Computed values

Compound	System	Theory	Remark	Quadrupole coupling C_Q of ¹⁷O [MHz]
melt-quenched amorphous InGaZnO4 (quench rate 3 K/ps)	O atom (bonded to 1 In, 2 Ga and 1 Zn; 2.78 Å from the defect) at an O vacancy holding one H (charge -1; as H on metal; the missing O was bonded to 2 Ga and 1 Zn; nearest metals Ga at 1.6 Å, Zn at 1.7 Å, Ga at 2.1 Å, Ga at 3.1 Å and Zn at 3.5 Å)	HSE06 on r²SCAN geometries	such values missed their lab check; a learned potential made the glass; it may ionize in a larger cell; metals trap two of the electrons, and in HSE06 such forms are almost never as stable as charge +1	2.80